Compound, Space group, Case, Functional, Remark, Result
RbLiCdS₂, "I4̄m2, No. 119", -, DFT (PBEsol), -, bulk modulus B 27 GPa
CaBe₂P₂, "P3̄m1, No. 164", -, BEEF-vdW, -, formation energy per atom -0.7 eV atom⁻¹
MgCdSTe, "R3m, No. 160", "(0001)-plane biaxial strain: +2%, cell clamped out of plane", DD-r²SCANH, -, calculated smallest direct gap 2.091 eV
MgLaScIn, F-43m, -, DFT (PBEsol), -, bulk modulus B 54 GPa
Li₂Ca₂Br₅Cl, "P1, No. 1", -, DFT (PBEsol), -, longitudinal acoustic velocity (polycrystalline average) 3.414 km/s; polycrystalline transverse sound velocity 1.800 km/s; Debye temperature Θ_D from the average sound velocity 201.6 K
YCd₂, "P6/mmm, No. 191", -, DFT (PBEsol), without LO-TO splitting, highest-frequency Γ mode without LO–TO splitting 159 cm^-1
GaAl₂Sb₃, "P3m1, No. 156", pressure: 8 GPa, DFT (PBEsol), -, calculated bandgap 0.8 eV
MgGa₂PbN₄, "I4̄2m, No. 121", -, DFT (r2SCAN), without LO-TO splitting, highest-frequency Γ mode without LO–TO splitting 612 cm^-1
ZrCr₂Mn, "F4̄3m, No. 216", -, HISS, -, calculated bandgap 0.0 eV
Ti₃Mg₂, "R3̄m, No. 166", -0.8% (0001) biaxial strain, EAM (force field), -, frequency of the lowest Γ-point optical mode (negative values denote imaginary frequencies) 161.4 cm^-1
In5As3SO2, Pmm2, -, DFT (PBEsol), -, frequency of the lowest Γ-point optical mode (negative values denote imaginary frequencies) -28.43 cm^-1
Nb₂Ge, "P4/nmm, No. 129", -, r²SCAN+rVV10, -, formation energy per atom -0.4 eV atom⁻¹
K₂Na₂MgZn₃P₄, "Fmm2, No. 42", under uniaxial strain of +3% in the [100] direction, DFT-LDA, -, ΔE vs. the undeformed cell 4.765 meV/atom; tension-positive uniaxial stress 2.455 GPa
CaWO4, I41/amd, -, DFT (PBEsol), -, calculated smallest direct gap 4.324 eV
Ta₂CrFe, "Fm3̄m, No. 225", +2% (001) biaxial strain, DFT (r2SCAN), -, calculated bandgap 0.0 eV
NiAu₃Al₈, "Pm3̄m, No. 221", -, DFT-LDA, -, calculated bandgap 0.0 eV